Simulation summary

Compound; Case; Theory; Remark; Electronic reaction energy ΔEr [eV]; Free energy of reaction, ΔGr, at 200 °C and a partial pressure of 1 bar for each gas [eV]; Free energy of reaction, ΔGr, at 300 °C and a partial pressure of 1 bar for each gas [eV]; Free energy of reaction, ΔGr, at 400 °C and a partial pressure of 1 bar for each gas [eV]
reaction RuH2(PF3)4(g) + 1/2 [Al(N(CH3)2)3]2(g) → RuAl(s) + 3/2 HN(CH3)2(g) + 4 PF3(g) + 3/2 CH3NCH2(g) + H2(g); -; r2SCAN+rVV10//rev-vdW-DF2; this method missed its lab check, putting depositions too far uphill; 5.53; 0.15; -0.87; -1.88
reaction IrH(PF3)4(g) + 5/2 [Al(N(CH3)2)3]2(g) → IrAl(s) + 4 AlF3(g) + 15 CH3NCH2(g) + 2 H2(g) + 4 PH3(g); -; RPBE//rev-vdW-DF2; this method missed its lab check, putting depositions too far uphill; 9.53; -10.49; -14.05; -17.61
the reaction Rh(C2H4)2Cp(g) + 3/2 Al(CH3)2Cl(g) → RhAl(s) + 1/2 AlCl3(g) + CpH(g) + 2 C2H4(g) + 3/2 C2H2(g) + 5/2 H2(g); -; RPBE//rev-vdW-DF2; this method missed its lab check, putting depositions too far uphill; 2.85; -0.72; -1.34; -1.95
reaction Mo(C6H6)2(g) + 3 NH3(g) → Mo(s) + 9/2 C2H4(g) + 3 HCN(g); -; rev-vdW-DF2; this method missed its lab check, putting depositions too far uphill; 6.01; 2.38; 1.71; 1.05
reaction 1/3 Ru3(CO)12(g) + 4 N2O(g) → Ru(s) + 4 CO2(g) + 4 N2(g); -; RPBE//rev-vdW-DF2; this method missed its lab check, putting depositions too far uphill; -11.07; -13.53; -14.01; -14.49
reaction Co(CO)3(NO)(g) + 2 SiH3N(CH3)2(g) → CoSi2(s) + CH3NCH2(g) + HCN(g) + 4 CO(g) + 6 H2(g) + 1/2 N2(g); -; r2SCAN+rVV10//rev-vdW-DF2; this method missed its lab check, putting depositions too far uphill; 4.97; -1.94; -3.14; -4.35
the reaction PtSi(s) + Pt(MeCp)(CH3)3(g) → Pt2Si(s) + 5 C(s) + 4 CH4(g); -; rev-vdW-DF2; this method missed its lab check, putting depositions too far uphill; -5.59; -7.23; -7.54; -7.83
reaction TaF5(g) + 5 AlCl3(g) + 5/2 H2(g) → Ta(s) + 5 AlCl2F(g) + 5 HCl(g); -; optB88-vdW//rev-vdW-DF2; this method missed its lab check, putting depositions too far uphill; 4.40; 3.11; 2.84; 2.57
the reaction 2 Ru(CO)5(g) + 3 SiH3N(CH3)2(g) → Ru2Si3(s) + 3 CH3NCH2(g) + 10 CO(g) + 6 H2(g); -; rev-vdW-DF2; this method missed its lab check, putting depositions too far uphill; 7.69; -2.23; -4.04; -5.84
reaction 21/10 [AlCl3]2(g) + TiI4(g) + 7/2 H2(g) → TiAl(s) + 14/5 AlCl2I(g) + 2/5 AlI3(g) + 7 HCl(g); -; optB88-vdW//rev-vdW-DF2; this method missed its lab check, putting depositions too far uphill; 10.38; 7.50; 6.92; 6.36
reaction 1/2 [RhCl(PF3)2]2(g) + 1/4 Si2H6(g) → Rh(s) + 2 PF3(g) + 1/2 SiCl2(g) + 3/4 H2(g); -; r2SCAN+rVV10//rev-vdW-DF2; this method missed its lab check, putting depositions too far uphill; 1.64; -0.37; -0.75; -1.12
the reaction Pt(CH2CHCH2)2(g) + 1/2 Si2H6(g) → PtSi(s) + 2 CH3CHCH2(g) + 1/2 H2(g); -; optB88-vdW//rev-vdW-DF2; this method missed its lab check, putting depositions too far uphill; -3.39; -4.02; -4.18; -4.33
deposition of MoSi2(s) from Mo(PF3)6(g) and 2 SiH4(g), releasing 6 PF3(g) and 4 H2(g); -; optB88-vdW//rev-vdW-DF2; this method missed its lab check, putting depositions too far uphill; 1.78; -3.61; -4.61; -5.62
reaction Ti(CH3)Cl3(g) + 7/6 Si3H8(g) → TiSi2(s) + 3/2 SiCl2(g) + 25/6 H2(g) + CH4(g); -; r2SCAN+rVV10//rev-vdW-DF2; this method missed its lab check, putting depositions too far uphill; 1.03; -1.34; -1.80; -2.26
formation of solid WSi2 from WO2Cl2(g), 2 SiCl4(g) and 7 H2(g) with release of 10 HCl(g) and 2 H2O(g); -; optB88-vdW//rev-vdW-DF2; this method missed its lab check, putting depositions too far uphill; 6.73; 5.41; 5.06; 4.71
reaction Ni(PF3)4(g) + 3/2 AlH(CH3)2(g) → NiAl(s) + 1/2 Al(CH3)3(g) + 4 PF3(g) + 3/2 CH4(g); -; RPBE//rev-vdW-DF2; this method missed its lab check, putting depositions too far uphill; -1.49; -3.83; -4.29; -4.74
reaction 2 Ni(CH2CHCH2)Cp(g) + SiCl4(g) + 8/5 H2(g) → Ni2Si(s) + 16/5 CpH(g) + 4 HCl(g); -; rev-vdW-DF2; this method missed its lab check, putting depositions too far uphill; 0.91; -1.06; -1.44; -1.82
the reaction Ir(CH2CHCHCH2)Cp(g) + 30/13 H2O(g) → Ir(s) + 10/13 CpH(g) + CH2CHCHCH2(g) + 15/13 CO2(g) + 5/2 H2(g); -; rev-vdW-DF2; this method missed its lab check, putting depositions too far uphill; 0.27; -1.57; -1.86; -2.14
reaction Co(iPr-dad)2(g) + AlI3(g) + 2 H2(g) → CoAl(s) + 4 C2H4(g) + 4 HCN(g) + 3/2 I2(g) + 4 CH4(g); iPr-dad: 1,4-diisopropyl-1,4-diazabutadiene; rev-vdW-DF2; this method missed its lab check, putting depositions too far uphill; 7.77; -0.12; -1.63; -3.12
the reaction Ta(N(CH3)2)5(g) + 3/2 [AlCl3]2(g) + 2 H2(g) → Al3Ta(s) + 5 CH3NCH2(g) + 9 HCl(g); -; r2SCAN+rVV10//rev-vdW-DF2; this method missed its lab check, putting depositions too far uphill; 17.87; 10.09; 8.66; 7.24
the reaction Ti(C6H6)2(g) + 3/2 [AlCl3]2(g) + 9/2 H2(g) → Al3Ti(s) + 2 C6H6(g) + 9 HCl(g); -; optB88-vdW//rev-vdW-DF2; this method missed its lab check, putting depositions too far uphill; 10.22; 7.44; 6.87; 6.30
reaction Co(iPr-dad)2(g) + Si2Cl6(g) → CoSi(s) + 4 CH3CHCH2(g) + SiCl2(g) + 4 HCN(g) + 4 HCl(g); iPr-dad: 1,4-diisopropyl-1,4-diazabutadiene; RPBE//rev-vdW-DF2; this method missed its lab check, putting depositions too far uphill; 8.15; -1.58; -3.37; -5.15
reaction 74/7 Ni2Si(s) + Ni(tmeda)Cl2(g) → 5/7 Ni31Si12(s) + 1/2 Si3N4(s) + 2 C(s) + 1/2 SiCl4(g) + 4 CH4(g); tmeda: tetramethylethylenediamine; RPBE//rev-vdW-DF2; this method missed its lab check, putting depositions too far uphill; -4.91; -7.65; -8.13; -8.60
the reaction NbH3Cp2(g) + 2 SiH4(g) → NbSi2(s) + 5 C2H2(g) + 11/2 H2(g); -; RPBE//rev-vdW-DF2; this method missed its lab check, putting depositions too far uphill; 8.86; 3.10; 2.03; 0.94
the reaction Ru(CH2CHCHCH2)(CO)3(g) → Ru(s) + 4 C(s) + 3/2 CO2(g) + 3/2 CH4(g); -; rev-vdW-DF2; this method missed its lab check, putting depositions too far uphill; -3.34; -4.27; -4.46; -4.63
reaction TaCl5(g) + 9/2 SiH4(g) → TaSi2(s) + 5/2 SiCl2(g) + 9 H2(g); -; RPBE//rev-vdW-DF2; this method missed its lab check, putting depositions too far uphill; 2.18; -1.59; -2.29; -3.02
the reaction Mo(s) + O2(g) → MoO2(s); -; rev-vdW-DF2; not checked against measurements; -6.27; -5.32; -5.13; -4.94
reaction Ni(CH2CHCH2)Cp(g) + 2 SiH3Cl(g) → NiSi(s) + 8/5 CpH(g) + SiCl2(g) + 16/5 H2(g); -; optB88-vdW//rev-vdW-DF2; this method missed its lab check, putting depositions too far uphill; 0.05; -1.75; -2.08; -2.41
the reaction 22 Mo(s) + MoO2(acac)2(g) → 10 Mo2C(s) + 3 MoO2(s) + 7 H2(g); acac: acetylacetonate; optB88-vdW//rev-vdW-DF2; this method missed its lab check, putting depositions too far uphill; -9.86; -14.22; -14.74; -15.29
reaction Ni(acac)2(g) + 5 AlH3(N(CH3)3)(g) → NiAl3(s) + 2 AlH2(acac)(g) + 5 N(CH3)3(g) + 11/2 H2(g); acac: acetylacetonate; RPBE//rev-vdW-DF2; this method missed its lab check, putting depositions too far uphill; -5.11; -9.32; -10.12; -10.94
the reaction SiH2I2(g) → 1/2 Si(s) + 1/2 SiI4(g) + H2(g); -; optB88-vdW//rev-vdW-DF2; not checked against measurements; -0.10; -0.27; -0.30; -0.34
reaction Sc(acac)3(g) + 6 Al(CH3CH(CH2)CH3)3(g) → Al3Sc(s) + 3 Al(CH3CH(CH2)CH3)2(acac)(g) + 6 CH3CH(CH3)CH3(g) + 6 CH3C(CH2)CH3(g); acac: acetylacetonate; rev-vdW-DF2; this method missed its lab check, putting depositions too far uphill; -2.06; -7.81; -8.95; -10.06